{"compound": "gas-phase dissociative electron attachment e⁻ + GaMe(O2CH) → Ga(O2CH) + CH3⁻", "method": "ωB97M-V//ωB97X-D3(BJ)", "remark": "not checked against measurements", "thermodynamic energy threshold E_thr at 0 K [eV]": 0.94}
{"compound": "gas-phase dissociative ionization e⁻ + tBuOH → (CH3)2COH + CH3⁺ + 2 e⁻", "system": "parent molecule: tert-butanol", "method": "r2SCAN-D4//ωB97X-D3(BJ)", "thermodynamic energy threshold E_thr at 0 K [eV]": 13.35}
{"compound": "electron-impact ion-pair formation from gas-phase Au(OH) giving Au⁺ + OH⁻", "method": "PBE0-D3(BJ)//ωB97X-D3(BJ)", "remark": "not checked against measurements", "thermodynamic energy threshold E_thr at 0 K [eV]": 9.95}
{"compound": "gas-phase ion-pair dissociation e⁻ + NbF5(AsH3) → NbF4(AsH3)⁺ + F⁻ + e⁻", "method": "PBE0-D3(BJ)//ωB97X-D3(BJ)", "remark": "not checked against measurements", "thermodynamic energy threshold E_thr at 0 K [eV]": 9.29}
{"compound": "gas-phase dipolar dissociation e⁻ + MnO → Mn⁺ + O⁻ + e⁻", "method": "PBE0-D3(BJ)//ωB97X-D3(BJ)", "remark": "not checked against measurements", "thermodynamic energy threshold E_thr at 0 K [eV]": 9.73}
{"compound": "SiClBr2⁺ + F + 2e⁻ channel in electron ionization of gaseous SiFClBr2", "method": "CCSD(T)//ωB97X-D3(BJ)", "remark": "not checked against measurements", "thermodynamic energy threshold E_thr at 0 K [eV]": 14.18}
{"compound": "the gas-phase dissociative ionization e⁻ + RhMeF2 → RhMeF + F⁺ + 2 e⁻", "method": "r2SCAN-D4//ωB97X-D3(BJ)", "remark": "not checked against measurements", "thermodynamic energy threshold E_thr at 0 K [eV]": 21.95}
{"compound": "the gas-phase dissociative ionization e⁻ + MeNHNH2 → N2H3 + CH3⁺ + 2 e⁻", "system": "parent molecule: methylhydrazine", "method": "PBE0-D3(BJ)//ωB97X-D3(BJ)", "thermodynamic energy threshold E_thr at 0 K [eV]": 12.63}
{"compound": "gas-phase dissociative ionization e⁻ + SnMe3(acac) → SnMe3 + acac⁺ (rearranged) + 2 e⁻", "system": "acac: acetylacetonato", "method": "r2SCAN-D4//ωB97X-D3(BJ)", "remark": "not checked against measurements", "thermodynamic energy threshold E_thr at 0 K [eV]": 11.58}
{"compound": "the gas-phase dissociative electron attachment e⁻ + CH2(SiCl3)2 → SiCl3CH2SiCl2⁻ + Cl", "system": "parent molecule: bis(trichlorosilyl)methane", "method": "PBE0-D3(BJ)//ωB97X-D3(BJ)", "remark": "not checked against measurements", "thermodynamic energy threshold E_thr at 0 K [eV]": 2.06}
{"compound": "the gas-phase dissociative ionization e⁻ + GaMe(NH2) → GaMe + NH2⁺ + 2 e⁻", "method": "CCSD(T)//ωB97X-D3(BJ)", "remark": "not checked against measurements", "thermodynamic energy threshold E_thr at 0 K [eV]": 13.23}
{"compound": "gas-phase DEA reaction SiH3F + e⁻ → SiH3 + F⁻", "method": "CCSD(T)//ωB97X-D3(BJ)", "remark": "not checked against measurements", "thermodynamic energy threshold E_thr at 0 K [eV]": 3.10}
{"compound": "the gas-phase dissociative electron attachment e⁻ + GaMe(hfac) → GaMe + hfac⁻", "system": "hfac: hexafluoroacetylacetonato", "method": "r2SCAN-D4//ωB97X-D3(BJ)", "remark": "not checked against measurements", "thermodynamic energy threshold E_thr at 0 K [eV]": -0.51}
{"compound": "Se⁻ formation from gaseous Se(OH) by electron attachment with loss of neutral OH", "method": "r2SCAN-D4//ωB97X-D3(BJ)", "remark": "not checked against measurements", "thermodynamic energy threshold E_thr at 0 K [eV]": 0.80}
{"compound": "gas-phase dissociative ionization e⁻ + SiH(NsBu2) → SiH⁺ + NsBu2 + 2 e⁻", "method": "ωB97M-V//ωB97X-D3(BJ)", "remark": "not checked against measurements", "thermodynamic energy threshold E_thr at 0 K [eV]": 11.74}
{"compound": "gas-phase dissociative electron attachment e⁻ + GaMeF2 → GaF2⁻ + CH3", "method": "r2SCAN-D4//ωB97X-D3(BJ)", "remark": "not checked against measurements", "thermodynamic energy threshold E_thr at 0 K [eV]": 0.30}
{"compound": "the gas-phase dissociative ionization e⁻ + TiCl4(SMe2) → TiCl3(SMe2) + Cl⁺ + 2 e⁻", "method": "PBE0-D3(BJ)//ωB97X-D3(BJ)", "remark": "not checked against measurements", "thermodynamic energy threshold E_thr at 0 K [eV]": 16.18}
{"compound": "the gas-phase dissociative electron attachment e⁻ + ZnCl(OEt) → Zn(OEt)⁻ + Cl", "method": "r2SCAN-D4//ωB97X-D3(BJ)", "remark": "not checked against measurements", "thermodynamic energy threshold E_thr at 0 K [eV]": 2.84}
{"compound": "electron-attachment-induced fragmentation of vapor-phase AuCl(CO) into Au(CO)⁻ and neutral Cl", "method": "CCSD(T)//ωB97X-D3(BJ)", "remark": "not checked against measurements", "thermodynamic energy threshold E_thr at 0 K [eV]": 2.78}
{"compound": "the gas-phase dissociative ionization e⁻ + BCl2(OtBu) → BCl(OtBu) + Cl⁺ + 2 e⁻", "method": "ωB97M-V//ωB97X-D3(BJ)", "remark": "not checked against measurements", "thermodynamic energy threshold E_thr at 0 K [eV]": 18.14}
{"compound": "ionizing electron–IrO2(OH)2 collision in the gas phase that yields the IrO2(OH) cation, a neutral OH fragment and 2 free electrons", "method": "B2GP-PLYP-D3(BJ)//ωB97X-D3(BJ)", "remark": "not checked against measurements; spin-contaminated", "thermodynamic energy threshold E_thr at 0 K [eV]": 12.31}
{"compound": "the gas-phase dissociative electron attachment e⁻ + SnMeF3 → SnF3 + CH3⁻", "method": "ωB97M-V//ωB97X-D3(BJ)", "remark": "not checked against measurements", "thermodynamic energy threshold E_thr at 0 K [eV]": 3.00}
{"compound": "the gas-phase dissociative electron attachment e⁻ + GeMe2I → GeMeI⁻ + CH3", "method": "CCSD(T)//ωB97X-D3(BJ)", "remark": "not checked against measurements", "thermodynamic energy threshold E_thr at 0 K [eV]": 0.44}
{"compound": "gas-phase dissociative ionization e⁻ + Hdmae → CH2NMe2⁺ + CH2OH + 2 e⁻", "system": "parent molecule: 2-dimethylaminoethanol", "method": "CCSD(T)//ωB97X-D3(BJ)", "thermodynamic energy threshold E_thr at 0 K [eV]": 8.87}